DFT results

formula, space group, theory, "energy of mixing ΔE_mix (reference states: MgZn2Se2Te and MgCd2Se2Te, both in space group P3m1) [meV per atom]"
Mg2ZnCd3Se4Te2, "Cm, monoclinic", r2SCAN+rVV10, 6.876